Relaxed structures from a DFT study of randomly placed F atoms on W sites in W (Im-3m); 6.0 per 100 lattice sites

They can include metastable forms, forms that only their symmetry keeps from distorting, and reference structures, such as a clean host or a free molecule. Many lattices were held, and may come from another functional. Learned potentials proposed many of the starting structures, and made any amorphous part.

A periodic cell (12 F and 188 W atoms), relaxed in PBEsol with the lattice free:
200
Lattice="-3.1315 -6.2777 -12.5506 3.1352 -12.5401 6.2668 -14.0945 -1.5622 4.7036" pbc="T T T"
W -4.738 -7.806 -10.954
W -6.253 -9.434 -9.426
W -3.131 -9.402 -9.429
W -6.333 -6.284 -9.372
W -3.135 -6.265 -9.412
W -1.586 -14.117 -7.872
W -4.7 -10.951 -7.868
W -7.84 -7.851 -7.852
W -10.966 -7.837 -7.851
W -7.836 -11.01 -7.847
W -1.573 -10.958 -7.847
W -14.079 -7.83 -7.818
W -4.709 -7.838 -7.848
W -1.569 -7.838 -7.836
W -4.745 -4.706 -7.841
W -3.168 -15.626 -6.351
W -0.001 -18.772 -6.276
W -6.218 -15.655 -6.254
W -9.38 -12.557 -6.279
W -6.258 -12.559 -6.3
W -12.546 -12.54 -6.267
W -3.128 -12.519 -6.289
W -15.678 -9.358 -6.255
W -12.562 -9.43 -6.288
W -9.396 -9.418 -6.286
W -6.269 -9.408 -6.273
W -3.135 -9.4 -6.264
W -12.501 -6.258 -6.26
W -9.443 -6.299 -6.285
W -6.265 -6.275 -6.255
W -3.138 -6.264 -6.282
F -9.997 -4.697 -4.77
W -7.766 -17.24 -4.712
W -1.525 -17.23 -4.702
W -14.099 -14.101 -4.704
W -10.968 -14.097 -4.711
W -7.832 -14.085 -4.684
W -4.719 -14.088 -4.713
W -1.605 -14.112 -4.714
W -14.077 -10.954 -4.691
W -10.957 -10.977 -4.724
W -7.826 -10.978 -4.72
W -4.696 -10.978 -4.707
W -1.57 -10.976 -4.703
W -10.996 -7.865 -4.733
W -14.089 -7.825 -4.699
W -7.845 -7.83 -4.723
W -4.699 -7.83 -4.687
W -1.584 -7.827 -4.693
W -7.763 -4.679 -4.712
W -4.688 -4.695 -4.697
W -1.593 -4.693 -4.723
F -3.76 -17.205 -4.535
W -9.397 -18.81 -3.151
W -6.246 -18.818 -3.151
W -6.233 -15.675 -3.151
W -0.018 -12.522 -3.166
W -9.373 -9.417 -3.169
W -12.523 -15.679 -3.133
W -9.398 -15.684 -3.146
W -0.052 -15.69 -3.147
W -3.157 -15.644 -3.119
W -3.11 -12.559 -3.128
W -12.522 -12.533 -3.124
W -9.396 -12.538 -3.127
W -6.273 -12.518 -3.12
W -12.502 -9.394 -3.106
W -6.274 -9.391 -3.13
W -3.127 -9.41 -3.119
W -0.006 -9.412 -3.127
W -15.666 -6.254 -3.137
W -12.506 -6.258 -3.128
W -9.439 -6.271 -3.116
W -6.29 -6.272 -3.117
W -3.122 -6.246 -3.119
W -6.264 -3.141 -3.121
W -3.117 -3.125 -3.12
W -14.103 -17.221 -1.572
W -7.844 -17.246 -1.599
W -14.1 -14.105 -1.58
W -10.952 -14.129 -1.559
W -7.808 -14.12 -1.573
W -4.666 -14.107 -1.565
F -0.45 -14.127 -1.617
W -14.093 -10.958 -1.559
W -10.919 -11.019 -1.596
W -7.853 -10.955 -1.554
W -4.698 -10.97 -1.558
W -14.086 -7.817 -1.579
W -7.846 -7.805 -1.59
W -1.576 -7.842 -1.553
W -10.906 -7.748 -1.632
W -14.086 -4.683 -1.569
W -7.863 -4.703 -1.555
W -4.679 -4.703 -1.565
F -0.508 -4.576 -1.628
W -1.602 -1.503 -1.554
W -10.959 -17.246 -1.544
W -4.748 -17.246 -1.531
W -1.546 -10.964 -1.549
W -4.685 -7.831 -1.55
W -10.967 -4.71 -1.526
F -1.099 -12.688 -0.09
F -10.461 -9.495 -0.096
W 0 -9.407 -0.054
W -12.534 -18.783 0.001
W -12.539 -15.675 0.004
W -9.368 -15.677 0.011
W -3.103 -15.66 -0.004
W -0.014 -15.688 0.007
W -6.304 -15.645 -0.006
W -12.52 -12.534 0.009
W -9.379 -12.542 0.004
W -6.281 -12.52 0.002
W -3.206 -12.532 0.014
W -12.612 -9.369 0.028
W -6.294 -9.397 -0.005
W -3.134 -9.407 0.019
F -9.358 -7.51 0.014
W -3.124 -6.283 0.042
W -12.55 -6.238 0.019
W -6.281 -6.247 0.001
W -6.286 -3.152 0.009
W -9.401 -3.142 0.013
W -3.131 -3.146 0.026
W 0.027 -6.348 0.082
W -0.178 -2.98 0.079
F -1.608 -4.717 0.346
W -14.148 -7.842 1.549
W -14.143 -4.655 1.547
W -10.931 -4.692 1.546
W -10.937 -17.227 1.584
W -10.955 -14.123 1.573
W -7.843 -14.094 1.57
W -4.706 -14.096 1.574
W -1.527 -14.106 1.582
W 1.555 -14.1 1.567
W 1.509 -11.067 1.603
W -10.947 -11.008 1.609
W -4.715 -10.956 1.568
W -7.856 -10.943 1.553
W -7.855 -7.81 1.6
W -4.708 -7.819 1.559
W -1.612 -7.791 1.626
W -7.85 -4.727 1.567
W -4.705 -4.707 1.591
W -7.829 -1.573 1.578
W -4.707 -1.593 1.56
W -1.626 -10.92 1.677
W -10.971 -7.767 1.669
F 0.027 -9.465 2.176
W -9.329 -15.686 3.148
W -12.539 -12.537 3.15
W -9.397 -12.548 3.129
W -6.278 -12.517 3.14
W -3.131 -12.539 3.14
W -12.532 -9.386 3.144
W -6.329 -9.38 3.108
W -3.122 -9.36 3.136
W -12.366 -6.322 3.091
W -3.124 -6.252 3.133
W -0.006 -6.21 3.115
W -6.279 -3.164 3.138
W -9.424 -3.132 3.143
W -12.414 -15.644 3.159
W -6.295 -15.629 3.191
W -0.009 -12.539 3.17
W -9.402 -9.444 3.176
W -6.257 -6.313 3.154
W -9.404 -6.235 3.161
W -12.517 -3.135 3.152
F -11.832 -4.807 4.622
W -10.987 -14.089 4.721
W -7.845 -14.073 4.726
W -4.69 -14.098 4.713
W -1.566 -14.125 4.724
W -11.034 -11.021 4.72
W -7.795 -10.984 4.697
W -4.701 -11.018 4.706
W -1.59 -10.944 4.716
W 1.555 -10.94 4.701
W -7.832 -7.818 4.718
W -1.53 -7.785 4.679
W -7.858 -4.703 4.711
W -10.925 -7.871 4.756
F -4.604 -8.758 4.888
W -0.046 -12.538 6.241
F -9.537 -11.617 6.241
W -9.392 -15.633 6.288
W -6.253 -12.546 6.29
W -3.102 -12.522 6.29
W -12.504 -9.35 6.302
W -9.383 -9.373 6.292
W -6.277 -9.369 6.301
W -12.493 -6.223 6.274
W -10.971 -14.072 7.825
W -7.853 -14.087 7.85
W -10.973 -11.003 7.893
W -7.775 -10.963 7.886
W -9.384 -12.547 9.428

A periodic cell (12 F and 188 W atoms), relaxed in PBEsol with the lattice free:
200
Lattice="0.0012 -6.2733 -12.5538 -12.5582 -6.2722 3.139 -6.2752 12.5391 -6.2725" pbc="T T T"
W -7.867 4.715 -17.237
W -12.535 3.134 -15.67
W -9.457 3.129 -15.726
W -6.266 3.128 -15.695
W -6.26 6.269 -15.68
F -11.515 -0.04 -15.542
W -7.873 1.567 -14.154
W -17.266 -1.562 -14.121
W -14.108 -1.558 -14.136
W -11.031 -1.606 -14.096
W -7.845 -1.566 -14.141
W -4.705 -1.609 -14.148
W -14.094 1.548 -14.149
W -4.71 1.547 -14.134
W -17.212 1.562 -14.07
W -11.044 1.607 -14.113
W -10.958 4.703 -14.109
W -7.843 4.705 -14.117
W -9.42 -3.151 -12.592
W -6.292 -3.161 -12.603
W -3.141 -3.171 -12.577
W -15.683 -3.142 -12.572
W -12.556 -3.142 -12.571
W -9.432 -0.009 -12.579
W -6.272 -0.01 -12.572
W -3.134 -0.016 -12.564
W -12.566 3.128 -12.551
W -9.421 3.129 -12.562
W -6.28 3.126 -12.575
W -9.395 -6.284 -12.48
W -3.054 -6.274 -12.49
W -15.681 -0.012 -12.545
W -12.586 -0.002 -12.531
W -15.678 3.122 -12.544
W -9.429 6.28 -12.532
W -6.283 6.284 -12.523
F -5.09 -6.232 -12.202
W -4.711 4.652 -11.068
W -14.123 -7.863 -10.992
F -5.848 -7.86 -10.952
W -10.994 -7.837 -11.024
W -7.967 -7.82 -11.013
W -14.115 -4.727 -11.01
W -10.99 -4.722 -11.003
W -7.824 -4.724 -11.038
W -4.707 -4.67 -10.965
W -1.554 -4.716 -10.979
W -17.253 -1.574 -10.989
W -14.133 -1.578 -10.968
W -10.981 -1.588 -10.998
W -7.843 -1.587 -11.017
W -4.708 -1.58 -11
W -1.56 -1.593 -10.994
W -14.131 1.564 -10.968
W -10.988 1.562 -10.986
W -7.842 1.559 -11
W -4.704 1.559 -10.988
W -14.129 4.693 -10.972
W -11.001 4.695 -10.996
W -7.85 4.694 -10.979
W -7.867 7.869 -11
W -17.264 1.558 -10.929
W -12.485 -9.409 -9.395
W -9.406 -9.422 -9.439
W -12.557 -6.293 -9.42
W -9.417 -6.277 -9.414
W -6.277 -6.28 -9.384
W -3.149 -6.272 -9.386
W -15.696 -3.157 -9.436
W -12.552 -3.153 -9.425
W -9.401 -3.156 -9.448
W -6.269 -3.144 -9.427
W -3.128 -3.136 -9.405
W -15.703 0.002 -9.39
W -12.547 -0.013 -9.422
W -9.412 -0.009 -9.43
W -6.273 -0.022 -9.438
W -3.14 -0.024 -9.432
W -18.817 3.128 -9.369
W -15.707 3.138 -9.366
W -12.554 3.144 -9.411
W -9.44 3.139 -9.419
W -6.317 3.082 -9.423
W -9.45 6.234 -9.438
W -12.561 6.279 -9.39
W -6.484 6.323 -9.408
W -6.341 9.529 -9.428
F -4.735 5.149 -8.96
W -10.98 -7.852 -7.856
W -7.845 -7.841 -7.854
W -10.98 -4.71 -7.851
W -7.838 -4.708 -7.858
W -4.713 -4.704 -7.855
W -10.978 -1.577 -7.873
W -7.848 -1.576 -7.866
W -4.711 -1.568 -7.864
W -14.112 1.575 -7.857
W -10.982 1.56 -7.859
W -7.852 1.572 -7.867
W -4.705 1.578 -7.869
W -10.977 7.863 -7.882
W -7.894 7.897 -7.876
W -14.129 -4.72 -7.849
W -1.567 -4.703 -7.842
W -14.114 -1.58 -7.838
W -1.554 -1.585 -7.848
W -17.259 4.718 -7.822
W -14.101 4.729 -7.823
W -11.003 4.731 -7.835
W -7.865 4.702 -7.839
F -17.272 1.173 -6.742
W -12.542 -9.413 -6.265
W -12.545 -6.279 -6.278
W -9.415 -6.284 -6.277
W -6.276 -6.258 -6.265
W -15.645 -3.189 -6.278
W -12.524 -3.138 -6.28
W -9.418 -3.134 -6.283
W -6.29 -3.126 -6.277
W -3.148 -3.116 -6.265
W -15.531 -0.004 -6.273
W -12.512 -0.007 -6.283
W -9.398 0.005 -6.277
W -6.275 -0.007 -6.302
W -3.123 0.001 -6.296
W -12.526 3.118 -6.281
W -9.436 3.14 -6.275
W -15.624 3.215 -6.271
W -6.277 3.157 -6.325
W -3.158 3.167 -6.326
W -15.667 6.271 -6.276
W -9.435 6.289 -6.317
W -6.282 6.291 -6.316
W -6.279 9.438 -6.276
W -9.429 9.427 -6.168
F -12.611 6.273 -4.991
W -10.976 -1.573 -4.791
W -1.604 1.546 -4.762
W -4.701 1.624 -4.773
W -11.008 4.663 -4.793
W -4.706 4.709 -4.763
W -10.955 7.89 -4.796
W -10.98 -7.859 -4.699
W -14.117 -4.707 -4.717
W -10.97 -4.713 -4.695
W -7.867 -4.706 -4.711
W -4.716 -4.686 -4.698
W -14.108 -1.587 -4.687
W -4.708 -1.55 -4.738
W -7.873 -1.537 -4.7
W -1.565 -1.528 -4.672
W -14.117 1.55 -4.72
W -10.963 1.538 -4.69
W -7.838 1.564 -4.729
W -17.242 4.708 -4.736
W -14.113 4.694 -4.729
W -7.828 4.708 -4.727
W -7.825 7.839 -4.727
W -4.702 7.847 -4.719
W -14.168 7.902 -4.733
W -17.271 1.629 -4.624
W -12.558 -6.306 -3.167
W -6.347 -3.124 -3.196
W -15.717 0.002 -3.163
W -6.28 0.031 -3.239
W -3.119 0.049 -3.204
W -15.685 3.164 -3.152
W -9.429 3.16 -3.189
W -15.684 6.284 -3.153
W -9.343 6.259 -3.165
W -6.266 6.263 -3.157
W -9.414 -6.261 -3.132
W -12.552 -3.186 -3.115
W -9.393 -3.141 -3.092
W -12.555 0.003 -3.132
W -12.568 3.106 -3.142
W -6.281 3.101 -3.131
W -3.161 3.086 -3.122
W -18.775 6.231 -3.12
W -3.147 6.257 -3.144
F -3.443 -3.319 -2.686
F -10.932 -1.575 -2.646
F -9.423 0.014 -2.05
W -4.586 -1.767 -1.765
F -4.793 0.345 -1.764
W -10.945 -4.75 -1.558
W -14.138 -1.586 -1.563
W -7.764 -1.557 -1.568
W -1.54 -1.499 -1.589
W -14.135 1.535 -1.594
W -10.999 1.582 -1.606
W -7.849 1.597 -1.635
W -7.814 -4.698 -1.546
W -1.647 1.575 -1.527
F -12.511 -5.175 -0.242
W -6.254 -3.12 -0.071
W -12.569 -2.985 -0.059
W -9.441 -3.163 0
W -12.554 -0.003 -0.04
F -12.004 -4.78 1.828

A periodic cell (12 F and 188 W atoms), relaxed in PBEsol with the lattice free:
200
Lattice="0.0016 12.5251 6.2706 0.0093 6.2605 -12.5372 -15.6983 -0.0063 0.0084" pbc="T T T"
W -10.984 7.827 -10.974
W -7.843 7.831 -10.993
W -4.726 7.807 -10.977
W -14.153 7.865 -10.951
W -1.548 7.857 -11.008
W -15.663 6.234 -9.413
W -12.561 6.248 -9.42
W -9.424 6.249 -9.416
W -6.275 6.222 -9.427
W -3.128 6.261 -9.403
W -12.576 9.4 -9.405
W -9.424 9.385 -9.413
W -6.285 9.369 -9.4
F -1.165 9.408 -9.431
W -12.537 12.501 -9.384
W -9.414 12.521 -9.394
W -6.263 12.493 -9.398
W -3.143 12.531 -9.37
W -3.346 9.279 -9.26
W -14.118 4.671 -7.853
W -1.556 4.686 -7.853
W -14.152 7.835 -7.86
W -7.879 7.774 -7.861
F -0.398 10.941 -7.851
W -11.046 4.654 -7.794
W -7.84 4.709 -7.835
W -4.706 4.701 -7.836
W -10.993 7.817 -7.845
W -4.709 7.782 -7.847
W -1.552 7.81 -7.831
W -14.036 10.949 -7.842
W -10.951 10.935 -7.828
W -7.846 10.943 -7.832
W -4.747 10.969 -7.766
W -14.098 14.061 -7.822
W -10.987 14.082 -7.813
W -7.839 14.072 -7.843
W -4.704 14.07 -7.829
W -1.563 14.074 -7.835
F -13.413 15.627 -6.417
W -3.142 3.145 -6.268
W -6.269 3.156 -6.281
W -9.448 6.215 -6.278
W -3.117 6.244 -6.284
W -12.577 6.277 -6.276
W 0.006 6.27 -6.297
F -6.403 7.22 -6.273
W -12.543 9.395 -6.274
W -9.396 9.37 -6.263
W -3.107 9.378 -6.266
W 0.008 9.408 -6.296
W -12.53 12.493 -6.272
W -3.227 12.52 -6.255
F -1.168 12.519 -6.286
W -9.445 15.65 -6.278
W -6.293 15.634 -6.263
W -3.105 15.644 -6.263
W -0.086 15.715 -6.293
W -9.344 3.126 -6.241
W -6.305 9.445 -6.227
W -9.417 12.517 -6.23
W -6.314 12.523 -6.236
W -14.116 4.684 -4.741
W -10.98 4.676 -4.724
W -7.808 4.718 -4.702
W -4.715 4.711 -4.693
W -1.569 4.704 -4.71
W -14.125 7.84 -4.729
W -10.983 7.824 -4.719
W -4.653 7.832 -4.665
W -1.546 7.835 -4.707
W -7.858 10.949 -4.654
W -14.162 10.96 -4.71
W -10.966 10.96 -4.68
W -4.7 10.954 -4.685
W -1.583 10.958 -4.71
W -14.009 14.002 -4.729
W -10.971 14.087 -4.696
W -7.86 14.088 -4.68
W -4.679 14.082 -4.701
F -0.488 14.057 -4.68
W -11.017 17.22 -4.727
W -7.86 17.215 -4.714
W -4.704 17.205 -4.711
W -1.594 17.238 -4.703
W -14.137 17.251 -4.716
W -7.849 7.747 -4.648
W -12.592 15.647 -3.257
W -12.548 3.132 -3.165
W -12.545 6.234 -3.169
W -15.662 6.26 -3.159
W -3.12 6.269 -3.175
W -15.691 9.401 -3.154
W -12.577 12.529 -3.168
W -15.679 3.135 -3.147
W -9.411 3.144 -3.137
W -6.247 3.144 -3.124
W -3.167 3.161 -3.136
W -9.429 6.243 -3.148
W -6.285 6.222 -3.127
W -12.556 9.393 -3.143
W -9.409 9.363 -3.134
W -6.255 9.353 -3.113
W -3.154 9.362 -3.132
W -6.279 12.506 -3.137
W -3.113 12.526 -3.137
W -0.01 12.539 -3.126
W -6.288 15.647 -3.129
W -3.135 15.649 -3.14
W -9.43 15.681 -3.15
W -0.041 15.66 -3.15
F -9.604 12.717 -2.188
W -14.122 1.562 -1.582
W -10.984 1.571 -1.573
W -7.841 1.57 -1.565
W -4.713 1.558 -1.592
W -1.576 1.579 -1.579
W -14.099 4.714 -1.572
W -10.992 4.711 -1.559
W -7.84 4.675 -1.57
W -1.557 4.694 -1.619
F -4.671 6.433 -1.581
W -14.143 7.794 -1.621
W -10.949 7.782 -1.601
W -1.568 7.837 -1.572
W -10.991 10.942 -1.61
W -7.783 10.89 -1.564
W -4.679 10.931 -1.572
W -14.134 10.954 -1.579
W -1.559 10.962 -1.583
W -14.134 14.097 -1.575
W -7.838 14.087 -1.607
W -4.708 14.082 -1.572
W -1.596 14.097 -1.557
W -11.06 14.176 -1.556
W -7.817 7.798 -1.548
F -12.201 15.589 -0.469
W -3.139 3.089 -0.091
F -4.73 4.66 -0.104
W -3.049 6.371 -0.062
W -12.559 0.029 -0.008
W -0.008 0.026 -0.014
W -15.659 3.135 -0.023
W -9.424 3.133 -0.006
W -6.277 3.109 -0.003
W -12.549 3.162 -0.013
W -15.679 6.227 -0.007
W -9.407 6.233 -0.002
W -6.278 6.292 0.033
F -12.588 7.246 -0.004
W -15.677 9.37 0.002
W -9.408 9.372 -0.018
W -6.259 9.374 -0.02
W -3.134 9.394 -0.016
W -12.53 9.455 -0.022
W -12.561 12.506 -0.002
W -9.409 12.512 0.041
W -6.269 12.533 -0.01
W -3.137 12.528 0.009
W 0.004 12.524 -0.014
W -15.677 15.648 0.001
W -1.48 4.741 1.445
W -14.105 14.085 1.546
W -14.129 4.687 1.557
W -10.994 4.719 1.561
W -7.812 4.695 1.571
W -14.163 7.754 1.604
W -10.946 7.789 1.578
W -7.816 7.809 1.558
W -4.705 7.836 1.579
W -1.583 7.81 1.559
W -14.121 10.937 1.561
W -10.975 10.944 1.551
W -7.844 10.938 1.56
W -4.709 10.942 1.557
W -1.563 10.943 1.552
W -10.983 14.092 1.553
W -7.818 14.083 1.575
W -4.705 14.087 1.57
W -1.576 14.099 1.567
F -3.637 4.624 1.893
W -15.689 6.254 3.13
W -15.687 9.362 3.141
W -12.535 9.359 3.104
W -9.421 9.378 3.124
W -6.273 9.386 3.143
W -3.123 9.381 3.143
W -15.681 12.523 3.121
W -12.551 12.514 3.127
W -9.427 12.525 3.131
W -6.281 12.509 3.126
W -3.137 12.515 3.127
W -11.011 10.946 4.691
W -4.696 10.942 4.704
W -14.089 10.957 4.689
W -7.85 10.952 4.697
W -1.554 10.958 4.696
W -9.429 12.522 6.255
W -6.286 12.497 6.256
W -3.135 12.524 6.265
